DFT results

## amorphous oxide with a metal composition of In:Ga:Zn = 3:2:1, O atom (bonded to 3 In and 2 Zn at 2.00 to 2.45 Å), defect-free, quenched sample 2
r2SCAN results
remark: such values missed their lab check; a learned potential made the glass
quadrupole coupling C_Q of ¹⁷O: 1.07 MHz
field-gradient asymmetry η: 0.89

## low-density amorphous InGaZnO₄ (5.53 g/cm³), O atom (bonded to 1 In, 1 Ga and 2 Zn at 1.87 to 2.29 Å), defect-free, quenched sample 6
HSE06 on r2SCAN geometries results
remark: such values missed their lab check; a learned potential made the glass
quadrupole coupling C_Q of ¹⁷O: 1.50 MHz

## amorphous oxide with a metal composition of In:Ga:Zn = 4:2:3, O atom (bonded to 2 In and 1 Zn at 1.93 to 2.12 Å), defect-free, quenched sample 4
r2SCAN with semicore states results
remark: such values missed their lab check; a learned potential made the glass; the sign means little, as η is near 1
quadrupole coupling C_Q of ¹⁷O: 3.32 MHz

## amorphous In-Ga-Zn oxide (In:Ga:Zn = 1:3:6), O atom (bonded to 1 In, 1 Ga and 2 Zn; 2.81 Å from the defect) at an O vacancy (charge +2; the missing O was bonded to 1 In and 3 Zn; nearest metals Zn at 2.2 Å, In at 2.4 Å, Zn at 2.8 Å, Ga at 3.0 Å and Zn at 3.0 Å)
r2SCAN results
remark: such values missed their lab check; a learned potential made the glass
quadrupole coupling C_Q of ¹⁷O: -2.95 MHz
field-gradient asymmetry η: 0.88

## amorphous oxide with a metal composition of In:Ga:Zn = 1:2:1, O atom (bonded to 2 Ga and 1 Zn; 2.84 Å from the defect) at interstitial H (charge +1; as a hydroxyl; nearest metals Zn at 2.4 Å, Zn at 2.5 Å, Zn at 2.7 Å, Ga at 3.1 Å and Ga at 3.1 Å)
HSE06 on r2SCAN geometries results
remark: such values missed their lab check; a learned potential made the glass
quadrupole coupling C_Q of ¹⁷O: 5.13 MHz

## amorphous oxide with a metal composition of In:Ga:Zn = 1:1:2, O atom (bonded to 3 In and 1 Zn; 2.73 Å from the defect) at an O vacancy holding one H (charge -1; as H on metal; the missing O was bonded to 3 In and 1 Zn; nearest metals Zn at 1.9 Å, In at 2.2 Å, In at 2.6 Å, In at 3.1 Å and Zn at 3.7 Å)
LAK on r2SCAN geometries results
remark: such values missed their lab check; a learned potential made the glass; metals trap two of the electrons, and in HSE06 such forms are almost never as stable as charge +1; includes a lasting rearrangement of the glass
quadrupole coupling C_Q of ¹⁷O: 4.10 MHz

## amorphous oxide with a metal composition of In:Ga:Zn = 2:2:1, O atom (bonded to 2 In, 1 Ga and 1 Zn at 1.86 to 2.32 Å), defect-free, quenched sample 3
r2SCAN with semicore states results
remark: such values missed their lab check; a learned potential made the glass
quadrupole coupling C_Q of ¹⁷O: -1.62 MHz

## amorphous ternary oxide containing indium and gallium in a mole ratio of 3 to 1, O atom (bonded to 4 In; 2.63 Å from the defect) at interstitial H (charge -1; as a hydroxyl; nearest metals In at 2.5 Å, In at 2.7 Å, In at 2.7 Å, In at 2.7 Å and In at 2.8 Å)
HSE06 on r2SCAN geometries results
remark: such values missed their lab check; a learned potential made the glass; it may ionize in a larger cell; metals trap two of the electrons, and in HSE06 such forms are almost never as stable as charge +1
quadrupole coupling C_Q of ¹⁷O: 3.25 MHz

## amorphous oxide with a metal composition of In:Ga:Zn = 5:1:3, O atom (bonded to 3 In and 1 Zn; 2.77 Å from the defect) (the 3rd highest in coupling of 3 such) at interstitial H (charge -1; as H on metal; nearest metals In at 2.0 Å, In at 2.0 Å, Zn at 2.4 Å, Zn at 2.8 Å and In at 3.6 Å)
r2SCAN results
remark: such values missed their lab check; a learned potential made the glass; usually not the lowest form at this charge
quadrupole coupling C_Q of ¹⁷O: -2.48 MHz
field-gradient asymmetry η: 0.82

## amorphous In-Ga-Zn oxide (In:Ga:Zn = 3:1:2), O atom (bonded to 1 In and 3 Zn at 2.00 to 2.10 Å), defect-free, quenched sample 3
HSE06 on r2SCAN geometries results
remark: such values missed their lab check; a learned potential made the glass
quadrupole coupling C_Q of ¹⁷O: -2.70 MHz

## amorphous ternary oxide containing indium and gallium in a mole ratio of 1 to 2, O atom (bonded to 3 Ga; 3.30 Å from the defect) at interstitial H (charge -1; as H on metal; nearest metals Ga at 1.8 Å, In at 1.9 Å, In at 2.7 Å, Ga at 2.9 Å and Ga at 3.4 Å)
HSE06 on r2SCAN geometries results
remark: such values missed their lab check; a learned potential made the glass; usually not the lowest form at this charge
quadrupole coupling C_Q of ¹⁷O: 6.59 MHz

## amorphous oxide with a metal composition of In:Ga:Zn = 2:1:3, O atom (bonded to 3 In and 1 Zn; to 2 In and 2 Zn without the defect; 3.20 Å from the defect) at interstitial H (charge +1; as a hydroxyl; nearest metals Zn at 2.4 Å, Zn at 2.4 Å, In at 2.7 Å, In at 2.8 Å and In at 2.8 Å)
HSE06 on r2SCAN geometries results
remark: such values missed their lab check; a learned potential made the glass
quadrupole coupling C_Q of ¹⁷O: 1.99 MHz

## amorphous ternary oxide containing gallium and zinc in a mole ratio of 1 to 2, O atom (bonded to 2 Ga and 2 Zn; 3.39 Å from the defect) (the lower in coupling of 2 such) at an O vacancy holding one H (charge -1; as H on metal; the missing O was bonded to 2 Ga and 1 Zn; nearest metals Ga at 1.6 Å, Ga at 1.7 Å, Zn at 2.1 Å, Zn at 2.6 Å and Zn at 3.5 Å)
LAK on r2SCAN geometries results
remark: such values missed their lab check; a learned potential made the glass; metals trap two of the electrons, and in HSE06 such forms are almost never as stable as charge +1
quadrupole coupling C_Q of ¹⁷O: -1.90 MHz

## amorphous In-Ga-Zn oxide (In:Ga:Zn = 5:1:6), O atom (bonded to 1 In and 3 Zn; 3.20 Å from the defect) at an O vacancy holding two H (charge +2; as one H on metal and a hydroxyl; the missing O was bonded to 2 In and 1 Ga; nearest metals Ga at 1.7 Å, In at 2.1 Å, Zn at 3.2 Å, In at 3.3 Å and Zn at 3.4 Å)
r2SCAN results
remark: such values missed their lab check; a learned potential made the glass
quadrupole coupling C_Q of ¹⁷O: 3.52 MHz
field-gradient asymmetry η: 0.67

## amorphous oxide with a metal composition of In:Ga:Zn = 1:1:4, O atom (bonded to 1 Ga and 2 Zn; to 1 In, 1 Ga and 2 Zn without the defect; 3.85 Å from the defect) at an O vacancy holding two H (charge +2; as one H on metal and a hydroxyl; the missing O was bonded to 4 Zn; nearest metals Zn at 2.0 Å, Zn at 2.3 Å, Zn at 2.3 Å, Zn at 2.3 Å and Zn at 3.5 Å)
HSE06 on r2SCAN geometries results
remark: such values missed their lab check; a learned potential made the glass
quadrupole coupling C_Q of ¹⁷O: 2.28 MHz

## amorphous ternary oxide containing indium and zinc in a mole ratio of 1 to 5, O atom (neighbours Zn at 1.91 Å (which has 3 O), Zn at 2.01 Å (3 O), In at 2.18 Å (5 O), In at 2.26 Å (5 O); 2.08 Å from the defect) at an O vacancy holding one H (charge -1; as H on metal; the missing O was bonded to 1 In and 3 Zn; nearest metals Zn at 1.8 Å, Zn at 2.2 Å, In at 2.3 Å, Zn at 2.5 Å and Zn at 3.1 Å)
LAK on r2SCAN geometries results
remark: such values missed their lab check; a learned potential made the glass; it may ionize in a larger cell; metals trap two of the electrons, and in HSE06 such forms are almost never as stable as charge +1
quadrupole coupling C_Q of ¹⁷O: 2.27 MHz
field-gradient asymmetry η: 0.41

## amorphous oxide with a metal composition of In:Ga:Zn = 1:4:1, O atom (bonded to 3 Ga at 1.89 to 1.93 Å), defect-free, quenched sample 1
r2SCAN results
remark: such values missed their lab check; a learned potential made the glass
quadrupole coupling C_Q of ¹⁷O: 6.56 MHz
field-gradient asymmetry η: 0.11

## amorphous oxide with a metal composition of In:Ga:Zn = 2:1:1, O atom (bonded to 3 In and 1 Zn; 3.82 Å from the defect) at an O vacancy (charge +2; the missing O was bonded to 1 In and 2 Ga; nearest metals In at 2.0 Å, Ga at 2.6 Å, Ga at 2.7 Å, Zn at 3.1 Å and Zn at 3.3 Å)
LAK on r2SCAN geometries results
remark: such values missed their lab check; a learned potential made the glass; the sign means little, as η is near 1
quadrupole coupling C_Q of ¹⁷O: 2.33 MHz

## amorphous In-Ga-Zn oxide (In:Ga:Zn = 2:3:1), O atom (bonded to 2 In, 1 Ga and 1 Zn at 1.96 to 2.31 Å), defect-free, quenched sample 2
LAK on r2SCAN geometries results
remark: such values missed their lab check; a learned potential made the glass
quadrupole coupling C_Q of ¹⁷O: 2.87 MHz

## amorphous In-Ga-Zn oxide (In:Ga:Zn = 4:1:1), O atom (bonded to 1 In and 2 Ga; 3.12 Å from the defect) at interstitial H (charge -1; as H on metal; nearest metals In at 1.8 Å, Zn at 2.1 Å, In at 2.6 Å, Zn at 2.8 Å and In at 3.0 Å)
HSE06 on r2SCAN geometries results
remark: such values missed their lab check; a learned potential made the glass; usually not the lowest form at this charge
quadrupole coupling C_Q of ¹⁷O: 5.24 MHz

## amorphous oxide with a metal composition of In:Ga:Zn = 10:1:1, O atom (bonded to 3 In and 1 Ga; to 2 In, 1 Ga and 1 Zn without the defect; 3.64 Å from the defect) at an O vacancy (charge 0; the missing O was bonded to 2 In and 1 Ga; nearest metals In at 1.7 Å, In at 1.8 Å, Ga at 2.2 Å, In at 3.6 Å and Zn at 3.8 Å)
HSE06 on r2SCAN geometries results
remark: such values missed their lab check; a learned potential made the glass; it may ionize in a larger cell
quadrupole coupling C_Q of ¹⁷O: 1.89 MHz

## amorphous In2O3, O atom (bonded to 3 In; 3.08 Å from the defect) (the higher in coupling of 2 such) at an O vacancy holding one H (charge -1; as H on metal; the missing O was bonded to 3 In; nearest metals In at 2.1 Å, In at 2.4 Å, In at 2.5 Å, In at 3.2 Å and In at 3.6 Å)
HSE06 on r2SCAN geometries results
remark: such values missed their lab check; a learned potential made the glass; it may ionize in a larger cell; metals trap two of the electrons, and in HSE06 such forms are almost never as stable as charge +1; includes a lasting rearrangement of the glass
quadrupole coupling C_Q of ¹⁷O: 4.15 MHz

## Ga₂O₃ in the amorphous phase, O atom (bonded to 3 Ga; 2.34 Å from the defect) at an O vacancy (charge +2; the missing O was bonded to 3 Ga; nearest metals Ga at 2.6 Å, Ga at 2.8 Å, Ga at 2.8 Å, Ga at 3.0 Å and Ga at 3.2 Å)
HSE06 on r2SCAN geometries results
remark: such values missed their lab check; a learned potential made the glass
quadrupole coupling C_Q of ¹⁷O: 6.32 MHz

## amorphous oxide with a metal composition of In:Ga:Zn = 2:1:2, O atom (bonded to 3 Zn; 3.94 Å from the defect) at interstitial H (charge +1; as a hydroxyl; nearest metals In at 2.5 Å, Ga at 2.7 Å, In at 2.7 Å, In at 2.9 Å and Ga at 2.9 Å)
r2SCAN results
remark: such values missed their lab check; a learned potential made the glass
quadrupole coupling C_Q of ¹⁷O: 3.72 MHz
field-gradient asymmetry η: 0.43

## amorphous ternary oxide containing indium and zinc in a mole ratio of 1 to 2, O atom (bonded to 2 In and 1 Zn; 3.63 Å from the defect) at an O vacancy (charge 0; the missing O was bonded to 2 In and 2 Zn; nearest metals Zn at 1.7 Å, In at 1.8 Å, In at 2.1 Å, Zn at 2.9 Å and Zn at 3.5 Å)
LAK on r2SCAN geometries results
remark: such values missed their lab check; a learned potential made the glass; it may ionize in a larger cell
quadrupole coupling C_Q of ¹⁷O: 3.24 MHz

## amorphous In-Ga oxide (In:Ga = 1:1), O atom (bonded to 4 In; 3.27 Å from the defect) at interstitial H (charge +1; as a hydroxyl; nearest metals In at 2.7 Å, Ga at 2.7 Å, In at 2.7 Å, Ga at 2.8 Å and In at 2.9 Å)
HSE06 on r2SCAN geometries results
remark: such values missed their lab check; a learned potential made the glass; includes a lasting rearrangement of the glass
quadrupole coupling C_Q of ¹⁷O: 2.61 MHz